Task: estimate the DFT (r2SCAN) result for Pt₄ZnGa₂Ge (P1).
Answer: volume 15 Å³ per atom

Q: What does DFT (PBEsol) give for CsNa2Pb2Cl7 (I4/mmm)?
A: The volume is 30 Å³ per atom.

Q: What does DFT (r2SCAN) give for ThAl (Pnma)?
A: The volume is 27 Å³ per atom.

Q: What does optB86b-vdW give for MgPdSi₂S₆ (C2/m)?
A: The volume is 21 Å³ per atom.